Calculated properties

1. cubic Dy2O3, tantalum interstitial (Ta_{i}): r2SCAN Bader charge on Ta for defect charge state q = +5 2.90 e, Bader charge on Ta for defect charge state q = +4 2.56 e, Bader charge on Ta for defect charge state q = +3 2.08 e, Bader charge on Ta for defect charge state q = +2 1.57 e, Bader charge on Ta for defect charge state q = +1 1.25 e, Bader charge on Ta for defect charge state q = 0 0.97 e
2. LuNi (space group #62), r²SCAN geometry, b < c < a setting: PBEsol + Boltzmann transport with a constant mean free path (remark: the same calculation in r2SCAN missed its lab check; a component's sign depends on the scattering that is assumed; so anisotropic that a polycrystal's value can lie far from the mean) ordinary low-field Hall coefficient RH for B ∥ a at 295 K (negative for electrons) -0.324 ×10⁻¹⁰ m³/C, 295 K ordinary Hall coeff. (low field, B along b, − for electrons, + for holes) 0.280 ×10⁻¹⁰ m³/C, ordinary weak-field Hall coefficient at 295 K with the field along the c axis (negative for electron-like carriers) 1.38 ×10⁻¹⁰ m³/C, direction-averaged ordinary low-field Hall coefficient RH at 295 K (negative for electrons) 0.444 ×10⁻¹⁰ m³/C
3. single H atom adsorbed on a suspended 2H-MoS2 monolayer: HSE06 (remark: such values missed their lab check) E(0/1+) - E_VBM 1.30 eV, E_CBM - E(0/1+) 0.93 eV, ε(+1/0) − E_vac -5.08 eV, E(1-/0) - E_VBM 2.12 eV, E_CBM - E(1-/0) 0.10 eV, ε(0/-1) − E_vac -4.26 eV
4. lone Cu atom on substrate-free pristine single-layer graphene, at its adsorption site: r2SCAN+rVV10 Bader charge of Cu 0.10 e, Cu magnetic moment (Hirshfeld) 0.79 μ_B, net spin moment 1 μ_B, shortest copper–carbon distance 2.16 angstrom
5. gas-phase dissociation GeMe2(OMe) → GeMe2 + OCH3: B2GP-PLYP-D3(BJ)//ωB97X-D3(BJ) (remark: not checked against measurements; a structure keeps a stray imaginary mode) bond cleavage energy at 0 K 2.73 eV
6. O2 adsorption complex on clean Ta(110), coverage 0.81 per nm², reacted: split into 2 × O (on Ta), 1 O-O bond opened: r2SCAN+rVV10 (remark: this method missed its lab check) adsorption energy with surface reaction, referenced to the gas-phase molecule (exothermic negative) -10.84 eV
7. amorphous In-Ga-O with In:Ga = 2:1, O atom (bonded to 3 In and 1 Ga at 2.07 to 2.23 Å), non-defective cell, melt-quench realization 2: LAK on r2SCAN geometries (remark: such values missed their lab check; a learned potential made the glass) C_Q(¹⁷O) -1.96 MHz
8. P_W in a-W2N, sample mean, one value per site: r2SCAN (remark: not checked against measurements; a learned potential made the glass; some hops differ from the host atom's; some hops end in hardly any well; only 2 sites gave a value; sites were chosen for an easy hop of the host's atom) difference in vacancy-mediated diffusion activation energy from W self-diffusion, taken as barrier difference less vacancy binding energy -1.35 eV
9. additional sodium atom in the amorphous In2O3 matrix, charge state +1, ground-state site in each structural model, averaged over models: r2SCAN (remark: this method missed its lab check; a learned potential made the glass) shortest Na–X distance (X = any atom) 2.17 angstrom
10. monoclinic HfO2 (space group P21/c), Nb on Hf's site next to a vacancy of O, on the O site with 3 Hf neighbours at a mean 2.08 Å, net spin 0 μB at charge +3 and 1 μB at charge +2: DD-r2SCAN (remark: the pair isn't bound at some charges; the host also self-traps holes; such values missed their lab check) emission linewidth at 0 K for hole capture by the +2 charge state 0.54 eV
11. 4H-SiC (space group P63mc), interstitial Co, net spin 2 μB at charge +1 and 1 μB at charge 0, in a metastable form at charge +1: HISS (remark: one charge is never the lowest (negative U); such values missed their lab check) ΔE_rel at q = +1, initial geometry q = 0 0.51 eV, HR factor, q = +1, starting at the q = 0 geometry 13, 1D effective phonon energy ħΩ, charge +1, +1/0 CCD 34 meV, ΔE_rel at q = 0, initial geometry q = +1 0.49 eV, HR factor, q = 0, starting at the q = +1 geometry 13, 1D effective phonon energy ħΩ, charge 0, +1/0 CCD 34 meV
12. MoSi2 (space group I4/mmm), free-standing 2.96 nm thick (101) film, 30 atomic layers, both faces Si-terminated and cut 0.99 Å above the next Mo layer, 300 K, current along [010], by projection on atomic spheres: r2SCAN fraction of the ballistic conductance carried by surface states (more than 75% of their weight within 5 Å of the surface) 64 %
13. gaseous Ti(SH), name: (sulfanyl)titanium: r2SCAN-D4//ωB97X-D3(BJ) (remark: not checked against measurements; not a one-electron transition, so may not be a spectrum's first strong band) IP_vert 6.85 eV
14. gaseous VF, name: vanadium monofluoride: binary-encounter-Bethe (BEB) theory on Hartree-Fock orbitals with an ωB97M-V threshold (remark: not checked against measurements; Hartree-Fock's electronic state may differ from DFT's) total electron-impact ionization cross section at 50 eV 4.55 Å², total electron-impact ionization cross section at 70 eV 4.80 Å², total electron-impact ionization cross section at 100 eV 4.79 Å², total electron-impact ionization cross section at 200 eV 4.10 Å², total electron-impact ionization cross section at 500 eV 2.62 Å², total electron-impact ionization cross section at 1000 eV 1.66 Å²
15. gas-phase reaction Mg(vinyl)Cl → MgCl + vinyl: a collision-limit estimate on ωB97M-V//PBE0-D3(BJ) (remark: not checked against measurements) upper bound on log10(k∞/s⁻¹) at 200 °C -15.9, upper bound on log10(k∞/s⁻¹) at 300 °C -10.0, upper bound on log10(k∞/s⁻¹) at 400 °C -5.9
16. the gas-phase reaction AsMe2I → AsMe2 + I: PBE0-D3(BJ) bond dissociation enthalpy (BDE) at 298 K 224.1 kJ/mol, ΔS(298 K, 1 bar) for the reaction 129 J/(mol K)